Computed values

ωB97X-D3(BJ) run on gaseous WCl5(SMe2), name: pentachloro(dimethyl sulfide)tungsten finished: ZPVE = 2.334 eV
ωB97X-D3(BJ) run on gaseous Rh(C5Me5)⁻, quartet, anion of: (pentamethylcyclopentadienyl)rhodium finished: ZPVE = 6.016 eV
ωB97X-D3(BJ) run on gaseous CoCl(CO)2, name: dicarbonylchlorocobalt finished: ZPVE = 0.441 eV, lowest harmonic vibrational wavenumber = 45 1/cm, highest harmonic vibrational frequency = 2230 1/cm
ωB97X-D3(BJ) run on gaseous VH3⁻, quartet, anion of: vanadium trihydride finished: ZPVE = 0.339 eV
ωB97X-D3(BJ) run on gaseous AgMe⁻, doublet, anion of: methylsilver finished: ZPVE = 0.908 eV, lowest harmonic vibrational wavenumber = 404 1/cm, highest harmonic vibrational frequency = 3086 1/cm
ωB97X-D3(BJ) run on gaseous Sb(vinyl)Cl2⁻, doublet, anion of: dichloro(vinyl)antimony finished: ZPVE = 1.186 eV, lowest harmonic vibrational wavenumber = 46 1/cm, highest harmonic vibrational frequency = 3223 1/cm
ωB97X-D3(BJ) run on gaseous Si(iPr)F2⁻, singlet, anion of: difluoro(isopropyl)silicon finished: ZPVE = 2.661 eV
ωB97X-D3(BJ) run on gaseous SiOCl(OH)⁺, doublet, cation of: chloro(hydroxo)oxosilicon finished: ZPVE = 0.518 eV, lowest harmonic vibrational wavenumber = 208 1/cm, highest harmonic vibrational frequency = 3832 1/cm
ωB97X-D3(BJ) run on gaseous RuCp(CO)2, name: dicarbonyl(cyclopentadienyl)ruthenium finished: ZPVE = 2.784 eV
ωB97X-D3(BJ) run on gaseous Si(NH2)3⁺, singlet, cation of: triamidosilicon finished: ZPVE = 2.203 eV
ωB97X-D3(BJ) run on gaseous In(NHMe)3⁻, doublet, anion of: tris(methylamido)indium finished: ZPVE = 4.303 eV
ωB97X-D3(BJ) run on gaseous IrI(CO)⁻, doublet, anion of: carbonyliodoiridium finished: ZPVE = 0.244 eV, lowest harmonic vibrational wavenumber = 61 1/cm, highest harmonic vibrational frequency = 2001 1/cm
ωB97X-D3(BJ) run on gaseous GeCl3(NCO)⁺, doublet, cation of: trichloro(isocyanato)germane finished: ZPVE = 0.444 eV, lowest harmonic vibrational wavenumber = 36 1/cm, highest harmonic vibrational frequency = 2050 1/cm
ωB97X-D3(BJ) run on gaseous F2⁻, doublet, much stretched, anion of: fluorine finished: ZPVE = 0.026 eV, ωe = 415 1/cm
ωB97X-D3(BJ) run on gaseous SiH3(SH), name: (sulfanyl)silane finished: ZPVE = 0.940 eV, lowest harmonic vibrational wavenumber = 194 1/cm, highest harmonic vibrational frequency = 2753 1/cm
ωB97X-D3(BJ) run on gaseous Cu(NEt2), name: (diethylamido)copper finished: ZPVE = 3.754 eV
ωB97X-D3(BJ) run on gaseous CoF2(NH2)⁻, quartet, anion of: amidodifluorocobalt (remark: a structure keeps a stray imaginary mode) finished: ZPVE = 0.715 eV, highest harmonic vibrational frequency = 3651 1/cm
ωB97X-D3(BJ) run on gaseous LaH(NHMe)2⁻, doublet, anion of: hydridobis(methylamido)lanthanum finished: ZPVE = 2.944 eV
ωB97X-D3(BJ) run on gaseous AlH(SiMe3), name: hydrido(trimethylsilyl)aluminium finished: ZPVE = 3.193 eV
ωB97X-D3(BJ) run on gaseous Ta(NEt)Br3⁺, doublet, cation of: tribromo(ethylimido)tantalum finished: ZPVE = 1.939 eV
ωB97X-D3(BJ) run on gaseous Si(iPr)F3⁺, doublet, cation of: trifluoro(isopropyl)silane finished: ZPVE = 2.738 eV
ωB97X-D3(BJ) run on gaseous MoCl2⁺, quartet, cation of: molybdenum dichloride finished: ZPVE = 0.066 eV
ωB97X-D3(BJ) run on gaseous AlMe2(GeH3), name: (germyl)dimethylaluminium finished: ZPVE = 2.564 eV
ωB97X-D3(BJ) run on gaseous GeMe3(SiH3), name: trimethyl(silyl)germane finished: ZPVE = 3.687 eV
ωB97X-D3(BJ) run on gaseous SnCl2(CO), name: carbonyldichlorotin finished: ZPVE = 0.232 eV, lowest harmonic vibrational wavenumber = 43 1/cm, highest harmonic vibrational frequency = 2282 1/cm
ωB97X-D3(BJ) run on gaseous WEtF5⁻, doublet, anion of: ethylpentafluorotungsten finished: ZPVE = 2.034 eV
ωB97X-D3(BJ) run on gaseous PbI4⁻, doublet, anion of: lead tetraiodide finished: ZPVE = 0.047 eV, lowest harmonic vibrational wavenumber = 25 1/cm, highest harmonic vibrational frequency = 160 1/cm
ωB97X-D3(BJ) run on gaseous Ni(PMe3)⁺, doublet, cation of: (trimethylphosphine)nickel finished: ZPVE = 3.146 eV
ωB97X-D3(BJ) run on gaseous MoF4(OH)⁻, triplet, anion of: tetrafluoro(hydroxo)molybdenum finished: ZPVE = 0.600 eV, lowest harmonic vibrational wavenumber = 133 1/cm, highest harmonic vibrational frequency = 3782 1/cm
ωB97X-D3(BJ) run on gaseous SiCl(OSiH3)⁺, doublet, cation of: chloro(siloxo)silicon finished: ZPVE = 0.873 eV, lowest harmonic vibrational wavenumber = 24 1/cm, highest harmonic vibrational frequency = 2347 1/cm
ωB97X-D3(BJ) run on gaseous Ir(dmae), name: (2-dimethylaminoethoxo)iridium finished: ZPVE = 3.992 eV
ωB97X-D3(BJ) run on gaseous InCl2(AsH3)⁻, singlet, anion of: (arsine)dichloroindium finished: ZPVE = 0.687 eV, lowest harmonic vibrational wavenumber = 45 1/cm, highest harmonic vibrational frequency = 2335 1/cm